Simulation summary

crystal & symmetry & case & theory & remark & result \\
\hline
Ta$_{4}$WSe$_{10}$ & R3m, #160 & - & r²SCAN & doubtful: it includes the strain energy of another functional's geometry & energy of formation -0.85 eV/atom \\
CuAgTlAlS$_{4}$ & I$\bar{4}$, #82 & - & HSEsol & - & theoretical smallest direct gap 1.222 eV \\
Cd$_{2}$Be$_{3}$S$_{3}$Se$_{2}$ & Imm2, #44 & - & GW (G0W0@r2SCAN) & - & theoretical band gap 3.00 eV \\
InRuGa & Cmcm & - & r²SCAN & doubtful & volume 16.4 Å³/atom \\
Mg$_{2}$Al$_{2}$Se$_{5}$ & P$\bar{3}$m1, #164 & under an applied pressure of 3 GPa & r2SCAN+D3(BJ) & - & mean electron mass 0.39 m_e \\
MnCr$_{2}$SiSe$_{6}$ & R3, #146 & biaxial ε$_{∥}$ = -2%, (0001) plane & r²SCAN & - & theoretical band gap 0.18 eV \\
cubic perovskite caesium cadmium fluoride & - & - & GW (G0W0@r2SCAN) & - & onset of strong absorption (10 per μm) 8.220 eV; reflectance at 589 nm 4.071 %; refractive index at 589 nm 1.506; extinction coefficient at 589 nm 0.000; refractive index at 193 nm 1.616; extinction coefficient at 193 nm 0.000 \\
InHF$_{2}$ & P6$_{3}$/mmc, #194 & - & mBJ & - & hole mass (harmonic mean over directions) 2.551 m_e \\
ordered Ca$_{0.2}$Sr$_{0.8}$O & C2/m, #12 & - & HSE06 & - & theoretical band gap 4.84 eV \\
KFeO$_{6}$Br & P312, #149 & under an applied pressure of 5 GPa & PBEsol+SOC & - & largest spin moment on one atom 1.652 μB; largest orbital moment on one atom, in size 0.001 μB \\
Zr$_{3}$Rh$_{2}$PdAlIn$_{2}$ & Amm2, #38 & biaxial ε$_{∥}$ = -2%, (001) plane & PBEsol & - & volume 17.7 Å³/atom \\
Hf$_{4}$SnSSe$_{9}$ & Cm, #8 & - & HSE06+D3 & - & theoretical band gap 0.99 eV \\
FrRb$_{2}$VTe$_{4}$ & I$\bar{4}$2m, #121 & constrained to the FrRb$_{2}$TaTe$_{4}$ lattice & HSE06 & - & mean electron mass 1.05 m_e \\
C$_{20}$H$_{20}$S$_{2}$ & P$\bar{1}$, #2 & under an applied pressure of 1 GPa & SCC-DFTB+LJ (tight binding) & - & theoretical smallest direct gap 2.759 eV \\
disodium peroxide & Cmce, #64 & - & LDA & - & mean electron mass 0.96 m_e \\
ZrMoWO8 & Cm & +0.75% uniaxial strain along [010] & GW (G0W0@HSE06) & - & theoretical smallest direct gap 5.061 eV \\